First-principles data

formula & space group & system & theory & result \\
\hline
Mn7Ti10C2 & I4/mmm & - & DFT (r2SCAN) & E_f -0.3 eV atom⁻¹ \\
TlMg2OsO6 & C2 & transition: Néel & r2SCAN linear response & linear-response MFA antiferromagnetic transition temperature T_N 268 K; Weiss temperature from linear-response exchange parameters -395 K; linear-response magnon bandwidth W 60 meV; magnon velocity from linear response 39.2 km s⁻¹ \\
InNiPd2 & Fm-3m & (211) surface plane, non-spin-polarized & DFT (PBEsol) & work function 4.7 eV \\
silver antimony selenide (AgSbSe2) & R-3m & - & r2SCAN+D4 & shear modulus 23 GPa; Young's modulus of elasticity 63 GPa \\